crystal; space group; case; method; remark; result
ordered RbI₀.₅Cl₀.₅; Amm2, orthorhombic; -; r²SCAN; -; "hole conductivity effective mass (directional harmonic mean) 1.925 mₑ; frequency of the highest optical mode at Γ in the computed cell 113.9 cm-1; energy of mixing ΔE_mix (reference states: RbI and RbCl, both in space group P63/mmc) 23.88 meV per atom"
Ge1 Hg1 S1; P3m1, trigonal; -2.4% biaxial strain in the (0001) plane; r2SCAN+rVV10; without LO-TO splitting; highest Γ-point phonon frequency 394 cm-1
Ag1 Fe1 O6 Sr2; R3̄, rhombohedral; -; MACE-MPA-0 (machine-learned potential); without LO-TO splitting; highest Γ-point phonon frequency 424 cm-1
Cu1 Ir7; Fm3̄m, cubic; -; r²SCAN; -; cell volume per atom 14 Å³/atom
TiZr3Nb2N6; P-6m2; -; r2SCAN+SOC; -; ΔEf -1.6 eV per atom
Ba2 F2 Mg1 Te2; P4̄m2, tetragonal; -; GGA-PBEsol; -; cell volume per atom 27 Å³/atom
Al5 Cu1 Ni4; P4/mmm, tetragonal; -; r²SCAN; -; "phonon-limited basal-plane resistivity at 300 K 6.204 μΩ-cm; phonon-induced electrical resistivity in the c direction at 300 K 8.050 μΩ-cm; electron-phonon coupling constant λ 0.265; mean free path le of conduction electrons at 300 K 17.97 nm"
Ti2InN; R3m; on the lattice of Hf2InN; AM05; -; "density of states N(E) averaged over approximately EF ± 0.2 eV 0.602 states/eV per atom; average electron speed at the Fermi level 2.724 10⁵ m/s"
As1 Bi3 Tl4; P4̄3m, cubic; -; OFR2; -; density of states N(E) averaged over approximately EF ± 0.2 eV 0.219 states/eV per atom
ordered CdSn₀.₅Ge₀.₅N₂; I4̄, tetragonal; on the lattice of Zn2SnGeN4; B3LYP; -; lowest q = 0 optical phonon frequency ν_opt (minus sign if imaginary) 102.8 cm-1
ScTlGeCl6; P312; -; DFT-LDA; -; cell volume per atom 27 Å³/atom
I1 La1 O4 Sc2; P4/mmm, tetragonal; -; HSE; -; "calculated direct band gap 3.288 eV; hole conductivity effective mass (directional harmonic mean) 0.572 mₑ"
Pb2 Pt1; Fm3̄m, cubic; on the lattice of PtIn2; SCAN; -; calculated band gap Eg 0.0 eV
As1 Cu1 Na2; Cmcm, orthorhombic; +1% uniaxial strain along [001]; GGA-PBEsol; without LO-TO splitting; highest Γ-point phonon frequency 297 cm-1
Ir1 Na1 S2; R3̄m, rhombohedral; -; HSE; -; calculated band gap Eg 2.2 eV
Cr1 Rh1; Pmma, orthorhombic; at 6 GPa; MS-B86bl; -; "density of states N(E) averaged over approximately EF ± 0.2 eV 0.975 states/eV per atom; average electron speed at the Fermi level 3.640 10⁵ m/s"